Ge4Se3S in P-1, N on Se's site, site 2i at 0.3 0.81 0.85 by r2SCAN+rVV10 with HSE06 band edges (remark: further charges may be stable) -> unpaired electron number in the q = 0 state 1, unpaired electron number in the q = -1 state 0.00
ordered Hf0.75Ti0.25O2 in I-42m, chlorine at the oxygen position, Wyckoff position 8i (0.22, 0.22, 0.41) by r2SCAN with HSE06 band edges -> unpaired electron number in the q = +1 state 0.00, unpaired electron number in the q = 0 state 1
ferroelectric LiNbO3 in R3c, ruthenium at the niobium position by r2SCAN with HSE06 band edges (remark: further charges may be stable) -> unpaired electron number in the q = -3 state 0.00
Mg2NbN3 in C2/c, niobium vacancy by r2SCAN with HSE06 band edges (remark: further charges may be stable) -> unpaired electron number in the q = +3 state 0.00, unpaired electron number in the q = +1 state 0.00, unpaired electron number in the q = -4 state 1, unpaired electron number in the q = -5 state 0.00
HgZn3Te4 in Pmn21, interstitial Te by r2SCAN+rVV10 with HSE06 band edges -> unpaired electron number in the q = +2 state 0.00, unpaired electron number in the q = +1 state 1, unpaired electron number in the q = 0 state 0.00
ilmenite-type ZnTiO3 in R-3, Al on Ti's site by r2SCAN with HSE06 band edges -> unpaired electron number in the q = +1 state 0.00, unpaired electron number in the q = 0 state 1, unpaired electron number in the q = -1 state 0.00
β-SrCN2 in R-3m, interstitial N by r2SCAN with HSE06 band edges -> unpaired electron number in the q = +1 state 2, unpaired electron number in the q = 0 state 1, unpaired electron number in the q = -1 state 0.00, unpaired electron number in the q = -2 state 1
AgZnPO4 in P2_1/c, zinc vacancy by r2SCAN with HSE06 band edges (remark: further charges may be stable) -> unpaired electron number in the q = -1 state 1, unpaired electron number in the q = -2 state 0.00
TiSn7O16 in Immm, tin vacancy, Wyckoff position 4i (0, 0, 0.25) by r2SCAN with HSE06 band edges -> unpaired electron number in the q = +4 state 2, unpaired electron number in the q = +3 state 1, unpaired electron number in the q = +2 state 0.00, unpaired electron number in the q = +1 state 1, unpaired electron number in the q = 0 state 0.00, unpaired electron number in the q = -3 state 1
ordered Sr0.5Ca0.5O in I4_1/amd, cobalt at the calcium position by r2SCAN with HSE06 band edges -> unpaired electron number in the q = +3 state 4, unpaired electron number in the q = +1 state 4, unpaired electron number in the q = 0 state 3, unpaired electron number in the q = -1 state 2, unpaired electron number in the q = -2 state 1
Ag3AsSe4 in Pmn2_1, arsenic-on-selenium antisite defect, at (0, 0.81, 0.05), Wyckoff 2a by r2SCAN+rVV10 with HSE06 band edges (remark: further charges may be stable) -> unpaired electron number in the q = 0 state 1, unpaired electron number in the q = -1 state 0.00
Ca2MgO3 in P-3m1, calcium vacancy by r2SCAN with HSE06 band edges -> unpaired electron number in the q = -1 state 1, unpaired electron number in the q = -2 state 0.00